DFT results

Within HISS, S substituting for O (site 3 of 3) in LaFe3B4O12 (R32) (8.33% S) (remark: not the ground state) is found to have a computed largest gap near EF of 3.442 eV, a computed HOMO-LUMO gap of 3.442 eV, a total magnetic moment per cell of 15 Bohr magnetons and a max. atomic spin moment ms of 4.250 Bohr magnetons.